First-principles data

crystal	space group	case	functional	remark	result	expt.
aluminum nitride	-	(110)-oriented slab, roughly 11 Å in thickness, outermost Al sites occupied by B	PW91	-	computed bandgap energy 1.3 eV	-
orthorhombic copper germanium selenide	-	(100) surface plane, slab thickness = 6.0 Å	r2SCAN meta-GGA	-	WF 5.3 eV	-
B3 aluminum arsenide	-	(110) surface plane, slab thickness = 8.0 Å	HSE06 hybrid DFT	-	computed bandgap energy 1.9 eV	bulk AlAs (F-43m): band gap = 2.17 eV (298 K)
Si2GeSn	R3m, #160	(11-20) surface plane, 4.1 Å slab, dangling bonds saturated with H	PET-OMat-S (machine-learned potential)	-	surface formation energy with respect to the bulk and H2 molecules 0.096 J/m²	-
Hf2TiSe6	C2/m, #12	freestanding sheet, 2L	r2SCAN+D3(BJ)	-	average nearest-neighbor distance 2.606 angstrom; out-of-plane distance between the outermost atoms 9.349 angstrom; avg. interlayer spacing 6.173 angstrom	-
LaSO	Cmce, #64	(110) surface plane, slab thickness = 5.4 Å	DFT (PBE)	-	surface energy 0.8 J/m²	-
W2MoSi6	Fmmm, #69	(110) surface plane, slab thickness = 5.9 Å	DFT (PBEsol)	-	average DOS within approximately ±0.2 eV of the Fermi level 0.546 states/eV per atom	-
MoGeSi	I4mm	neutral Si-on-Mo antisite, 27-atom cell	DFT-LDA	-	average DOS within approximately ±0.4 eV of the Fermi level 0.291 states/eV per atom	-
Mo3Re	P4/mmm, #123	neutral V_Mo (next to 4 Mo and 4 Re), calculated in a cell of 32 atoms	DFT (PBEsol)	-	average DOS within approximately ±0.4 eV of the Fermi level 0.773 states/eV per atom	-
CaAg	Cmcm, #63	(100) surface plane, slab thickness = 8.2 Å	WC	-	WF 2.9 eV	-
PbSnBr6	R3, #146	freestanding sheet, 2L	r2SCAN meta-GGA	doubtful	ionization energy 7.3 eV	-
ScInN2	Pmmn	-	DFT (PBE)	-	directional harmonic mean hole mass ⟨1/m_h*⟩⁻¹ 0.581 m_e	-
wurtzite zinc selenide	-	(11-20) surface plane, slab thickness = 4.0 Å	PBE0@PBE	-	computed minimum direct energy gap 4.494 eV	bulk ZnSe (wurtzite, P63mc): band gap = 2.8 eV (0 K, direct)
InGaSSe	R3m, #160	I_S (next to 3 In), substituted fraction x = 1/8	r2SCAN+D3(BJ)	-	highest spin moment of any atom 0.080 μB	-
Mo2S3Se	P-3m1	I substituting for Se, 1 in 6	DFT-LDA	doubtful	total magnetization of the cell 0.250 μB; highest spin moment of any atom 0.039 μB	-
K2Li8TaNbO10	P1, #1	-	MACE-MPA-0 (machine-learned potential)	-	V/N 11 A^3/atom	-
BaSn3	P63/mmc	(0001) surface, 10.8 Å film	PBE+D3(BJ)	doubtful	average DOS within approximately ±0.2 eV of the Fermi level 0.326 states/eV per atom	-
SnGeTe2	Cm, #8	(010) surface plane, slab thickness = 12.9 Å	revPBE	-	computed bandgap energy 0.8 eV	-
hexagonal germanium dioxide	-	-	WC	doubtful	directional harmonic mean hole mass ⟨1/m_h*⟩⁻¹ 4.573 m_e	-
FeVO3	R3c, #161	-	DFT (PBEsol)	doubtful	average DOS within approximately ±0.4 eV of the Fermi level 0.605 states/eV per atom; spin polarisation in the vicinity of the Fermi level -89.55 %; highest spin moment of any atom 3.592 μB	-
calcite LuBO3	R-3c	Cl substituting for O, 16.7% Cl	revPBE	-	total magnetization of the cell 1 μB; highest spin moment of any atom 0.390 μB	-
rock-salt titanium nitride	Fm-3m, #225	(110) surface plane, slab thickness = 6.0 Å	DFT (PBE)	-	surface energy 2.7 J/m²	-
trigonal selenium	P3221, #154	Cl_Se, substituted fraction x = 1/27	PET-OMat-S (machine-learned potential)	doubtful: it includes the strain energy of another functional's geometry	ΔE_sub 0.0 eV	-
MnAu4	I4/m	(110) surface, 13.7 Å film	DFT (PBEsol)	-	magnetic moment per atom 0.8 μB/atom	-